r2SCAN gives InAl2B2As5 (11-20) [R3m, No. 160] (slab thickness = 3.8 Å) a nearest-neighbor distance averaged over all atoms of 2.177 Å, an extent of the slab's atomic coordinates along the surface normal of 3.052 Å and a shortest nearest-neighbor distance of 1.968 Å. r2SCAN predicts that rutile MoO2 (110) [P4_2/mnm, No. 136] (slab thickness = 13.1 Å) has a total magnetic moment per atom of 0.67 μB/atom. PBEsol gives a neutral Sc-on-Rh antisite (14-fold site) in Sc2VRh5B2 [P4/mbm] (40-atom cell) a density of states within about 0.4 eV of the Fermi energy of 0.619 states/eV per atom, a spin polarization near E_F of 17.59 %, a total spin moment per cell of 2.205 μ_B and a maximum spin magnetic moment on a single atom of 0.703 μ_B. PBEsol gives BaCdS2 (001) [Pnma, No. 62] (slab thickness = 20.7 Å) a surface energy σ of 0.52 J/m2. PBEsol predicts that BaFe2Si2 [I4/mmm, No. 139] has a C33 of 78.28 GPa, a C44 of 52.67 GPa, a Poisson's ratio from the Hill-averaged bulk and shear moduli of 0.200, a speed of sound (longitudinal, polycrystalline) of 5.084 km s⁻¹, a polycrystalline shear wave velocity of 3.113 km s⁻¹ and a θ_D from elastic constants of 388.4 K. MS0 predicts that Rb2PdO2 (010) [Immm, No. 71] (slab thickness = 9.2 Å) (remark: doubtful: it includes the strain energy of another functional's geometry) has a surface energy σ of 0.96 J/m2. SCAN gives the neutral Al_P defect (site 4 of 4) in In5AlP4As2 [Pm, No. 6] (24-atom supercell, referenced to the pure elements) (remark: doubtful: it includes the strain energy of another functional's geometry) an E_form of 2.87 eV. HSE06 predicts that PtSnSe [Pca21] has a unit cell dimension a of 6.285 Å, a length of lattice vector b of 6.301 Å, a cell length c of 6.259 Å, a theoretical density of 10.53 g/cc, a nearest-neighbor distance averaged over all atoms of 2.599 Å and a mean nearest-neighbour (NN) distance of tin for a coordination number of 4 of 2.640 Å. LDA gives a neutral Sn vacancy (6-fold site) in Mn3Sn2S2 [R-3m] (28-atom cell, from the pure elements) (remark: doubtful: it includes the strain energy of another functional's geometry) an E_form of 2.66 eV. LDA predicts that the Bi_Cu defect in wurtz-stannite Cu2HgSiSe4 (sublattice concentration 1/8) (remark: doubtful: it includes the strain energy of another functional's geometry) has a substitutional energy of 2.14 eV. LDA gives Sc4AuSe3 [P2/c, No. 13] a density of states within about 0.4 eV of the Fermi energy of 0.577 states/eV per atom. HSE06 predicts that VO2 (010) [P-1, No. 2] (slab thickness = 15.0 Å) has a maximum spin magnetic moment on a single atom of 1.556 μ_B. HSE06 predicts that CdZnHg2Se3Te [Cm] has a conduction-band effective mass of 0.06 m0. rev-vdW-DF2 predicts that Ca4Bi3SbSe8F4 [I4mm, No. 107] has a volume of 23.6 Å3/atom. r2SCAN predicts that the (010) surface of Sc2MnNiO6 [P21/c] (8.0 Å film) (remark: not the ground state) has a maximum spin magnetic moment on a single atom of 2.671 μ_B. r2SCAN predicts that Ta8Sn (100) [I4/mmm, No. 139] (slab thickness = 9.8 Å) has a surface energy σ of 3.12 J/m2. HSE06 gives Be6NiZn (11-20) [R-3m, No. 166] (slab thickness = 3.7 Å) (remark: doubtful: it includes the strain energy of another functional's geometry) a surface energy σ of 1.73 J/m2. r2SCAN+D3(BJ) gives a sheet of ordered ScSbSe1.5Te1.5 [Cm, No. 8] (thickness of 3 layers) (remark: doubtful) a vacuum work function of 4.00 eV. r2SCAN gives Y6Sn3N2 [I4/mmm, No. 139] a density of states within about 0.4 eV of the Fermi energy of 0.138 states/eV per atom. PBEsol predicts that Nb5Pt4Cu [P4/mmm, No. 123] has a lowest q = 0 optical phonon frequency ν_opt (minus sign if imaginary) of 48.52 1/cm. PBEsol gives Na2CrF4 [P21/c] a total magnetic moment per atom of 0.57 μB/atom. WC predicts that Ca substituting for Sr (site 2 of 2) in Sr2GeS4 [P21/m] (1 in 8) (remark: doubtful: it includes the strain energy of another functional's geometry) has a substitutional energy of 0.52 eV. BEEF-vdW predicts that AcHO2 [P21/m] has a harmonic average of the effective mass of holes over crystal directions of 3.546 m0. AM05 gives the neutral Zn_Ge defect (site 3 of 3) in Ca2Zn3GaGe4 [P-4m2, No. 115] (simulation box of 30 atoms) a density of states within about 0.4 eV of the Fermi energy of 0.286 states/eV per atom. PBEsol predicts that Cs2NbClI5 [I4mm, No. 107] has a density of states within about 0.4 eV of the Fermi energy of 0.753 states/eV per atom. PBEsol predicts that D022 VAl3 (100) (slab thickness = 5.6 Å) has a surface energy σ of 2.09 J/m2. BEEF-vdW predicts that the Al_Sn defect in Mo3SnS6Se2 [P3m1, No. 156] (sublattice concentration 1/4) has a density of states within about 0.4 eV of the Fermi energy of 0.107 states/eV per atom. LAK gives BaSrSi [Pnma] a conduction-band effective mass of 0.18 m0. MACE-MPA-0 (machine-learned potential) gives MgNi6AsP3 [Amm2, No. 38] a volume of 12.3 Å3/atom. GAM predicts that ordered Sc3Pt2Al0.5Ga0.5 [C2/m, No. 12] (remark: doubtful: it includes the strain energy of another functional's geometry) has an enthalpy of formation of -0.72 eV atom⁻¹. r2SCANh predicts that KGaPH [P3m1, No. 156] has a calculated largest eigenvalue gap in the neighborhood of the Fermi level of 2.883 eV and a calculated E_gap (HOMO-LUMO) of 2.883 eV. r2SCAN gives the neutral Cs_i defect in CsMnVCl6 [P312, No. 149] (simulation box of 27 atoms) a density of states within about 0.4 eV of the Fermi energy of 0.184 states/eV per atom, a spin polarization near E_F of 100 %, a total spin moment per cell of 22 μ_B and a maximum spin magnetic moment on a single atom of 4.590 μ_B.